DFT results

optB88-vdW predicts that orthorhombic Ag3Al [Pmm2] (remark: doubtful) has a mean Fermi velocity of 9.064 10⁵ m/s.

GGA-PBEsol predicts that Nd2PSb [P4/mmm] (on the lattice of La2PSb) has a mean Fermi velocity of 0.383 10⁵ m/s, a spin polarisation near the Fermi level of 95.07 % and a largest spin moment on one atom of 3.137 μB.

HSEsol gives cubic Ti3Sn [Pm-3m] (+1% [111] uniaxial strain) (remark: doubtful) a mean Fermi velocity of 2.206 10⁵ m/s.

vdW-DF-cx predicts that hcp Pd [P63/mmc] (remark: doubtful) has a mean Fermi velocity of 2.255 10⁵ m/s.

HISS+SOC gives orthorhombic AgAl [Cmcm] (remark: doubtful) a mean Fermi velocity of 12.84 10⁵ m/s.

PBEsol+D3(BJ) predicts that orthorhombic InGaBi2 [Pmm2] (remark: doubtful) has a mean Fermi velocity of 9.339 10⁵ m/s.

HSEsol predicts that MgNbCo2 [P4/mmm] (on the lattice of MgNbPt2) (remark: doubtful) has a mean Fermi velocity of 5.634 10⁵ m/s.

r²SCAN gives orthorhombic In2CuAu [Amm2] (remark: doubtful) a mean Fermi velocity of 10.69 10⁵ m/s.

HSE06 predicts that tetragonal tantalum diantimonide (TaSb2) [I4/mmm] (with the lattice vectors of HfSb2) (remark: doubtful) has a mean Fermi velocity of 7.787 10⁵ m/s.

HSE12s gives monoclinic AuPb [P21/m] (remark: doubtful) a mean Fermi velocity of 11.08 10⁵ m/s.

LDA gives tetragonal LaTi2Zn [P4/mmm] (with the lattice vectors of LaSc2Zn) a mean Fermi velocity of 1.616 10⁵ m/s.

HSE06 predicts that tetragonal CaLa2Zn [P4/mmm] (remark: doubtful) has a mean Fermi velocity of 3.318 10⁵ m/s.

LDA gives tetragonal Rh3Zn [P4/mmm] (remark: doubtful) a mean Fermi velocity of 3.197 10⁵ m/s.

HSE06 gives orthorhombic WCu2Ni [Pmmm] (remark: doubtful) a mean Fermi velocity of 4.018 10⁵ m/s.

rev-vdW-DF2 predicts that rhombohedral Ca2AuB [R3m] (with the lattice vectors of Ca2IrB) (remark: doubtful) has a mean Fermi velocity of 3.773 10⁵ m/s.

LDA gives tetragonal La2RhPd [P4/mmm] (remark: doubtful) a mean Fermi velocity of 4.829 10⁵ m/s.

BLYP gives tetragonal MgIr2Ga [P4/mmm] (remark: doubtful) a mean Fermi velocity of 9.270 10⁵ m/s.

OFR2 gives tetragonal Ag2CuZn [P4mm] (with the lattice vectors of Ir2CuZn) (remark: doubtful) a mean Fermi velocity of 10.67 10⁵ m/s.

r2SCAN+SOC predicts that CaAg2Sn [P4/mmm] (remark: doubtful) has a mean Fermi velocity of 8.749 10⁵ m/s.

LDA predicts that orthorhombic Y2InGa [Amm2] (remark: doubtful) has a mean Fermi velocity of 2.847 10⁵ m/s.

HSE06 predicts that rhombohedral Ba2IrCu [R3m] (under 2 GPa) (remark: doubtful) has a mean Fermi velocity of 3.308 10⁵ m/s.

HSE03 gives tetragonal MgNi [P4/mmm] (remark: doubtful) a mean Fermi velocity of 9.809 10⁵ m/s.

SCAN predicts that tetragonal MgLaSn2 [P4/mmm] (remark: doubtful) has a mean Fermi velocity of 6.745 10⁵ m/s.

GGA-PBEsol predicts that tetragonal AuPd [I41/amd] has a mean Fermi velocity of 3.100 10⁵ m/s.

r²SCAN gives tetragonal Al2ScSn [P4/mmm] (remark: doubtful) a mean Fermi velocity of 6.368 10⁵ m/s.

GGA-PBEsol gives orthorhombic La2ZnSn [Pmm2] a mean Fermi velocity of 2.873 10⁵ m/s, a Drude plasma energy (mean over directions) of 2.824 eV and a resistivity times mean free path, ρλ (mean over directions) of 26.15 10⁻¹⁶ Ω m².

rev-vdW-DF2 predicts that tetragonal LaSn2Sb [P4/mmm] (remark: doubtful) has a mean Fermi velocity of 6.353 10⁵ m/s.

GGA-PBEsol predicts that 2H-gold (remark: doubtful) has a mean Fermi velocity of 12.93 10⁵ m/s.

HSE06 predicts that tetragonal AuIn2 [P4/mmm] (remark: doubtful) has a mean Fermi velocity of 10.97 10⁵ m/s.

HSE06 predicts that 1T-silicon ditelluride (with the lattice vectors of AsTe2) (remark: doubtful) has a mean Fermi velocity of 7.153 10⁵ m/s.

GGA-PBEsol gives La2OsPd [Amm2] (remark: doubtful: two programs disagree under PBEsol) a mean Fermi velocity of 2.614 10⁵ m/s.

GGA-PBEsol predicts that orthorhombic Ta2SiGe [Amm2] (remark: doubtful) has a mean Fermi velocity of 4.506 10⁵ m/s.